First-principles data

Sc2InN3 in P4/mmm, neutral N vacancy (next to 4 In and 2 Sc), 48-atom cell by r²SCAN+D3(BJ)-ATM → calculated gap between filled and empty levels 0.000 eV
1T-TiS2 in P-3m1, Pt substituting for Ti, 1 in 9 by vdW-DF-cx (remark: doubtful: it includes the strain energy of another functional's geometry) → substitution energy 3.65 eV
WCo3 in I4/mmm, (100) face, 8.9 Å thick by optPBE-vdW → net moment 0.30 μB per atom
Ba3Mg4Zn2Sb6 in P31m by HSE06 hybrid DFT (remark: doubtful: it includes the strain energy of another functional's geometry) → energy of formation -0.82 eV per atom
LaNiAl in P21/c by r²SCAN+SOC → density of states within about 0.4 eV of the Fermi level 0.520 states/eV per atom
Ti3VC3 in Cmcm by r2SCAN meta-GGA → density of states within about 0.4 eV of the Fermi level 0.426 states/eV per atom
Al3PAs2 in Imm2 by PBE0@PBE → calculated smallest direct gap 2.915 eV
Hf10PtSb5 in C2, neutral Sb-on-Hf antisite (15-fold site), 32-atom cell by SCAN+rVV10 → density of states within about 0.4 eV of the Fermi level 0.610 states/eV per atom
RbKAuSb in Amm2 by HSE06 hybrid DFT → calculated widest gap near the Fermi level 1.500 eV, calculated gap between filled and empty levels 1.500 eV
Ba3Ru2O7 in I4/mmm, Cl substitutional on O (site 2 of 3), 14.3% Cl doping by r2SCAN meta-GGA → lattice constant a 4.060 Å, lattice constant c 25.05 Å, mean distance from the doped site to its nearest neighbour 3.211 Å, change in volume per atom 19.55 %
In2Ga3PAs4 in Cm, Cd substitutional on In (next to 3 As and 1 P), site fraction 1/6 by rSCAN → calculated widest gap near the Fermi level 0.509 eV, calculated gap between filled and empty levels 0.000 eV
CdZn7S6Te2 in P3m1 by DFT (PBEsol) → energy of formation -0.64 eV per atom
Au2Cu3Al2, (001) film, thickness t ≈ 13 Å (ordered-cell indices) by DFT (PBEsol) → density of states within about 0.2 eV of the Fermi level 0.372 states/eV per atom
ScIrGa2 in Cmcm by DFT (PBEsol) → lowest optical phonon at the zone centre (negative if imaginary) 65.00 cm⁻¹
TiRhCuAl in F-43m, neutral Al-on-Ti antisite, 32-atom cell by HSE06 hybrid DFT → density of states within about 0.4 eV of the Fermi level 0.478 states/eV per atom
PdSnS in Pca21, neutral Sn interstitial, 24-atom cell by DFT (PBEsol) → calculated gap between filled and empty levels 0.000 eV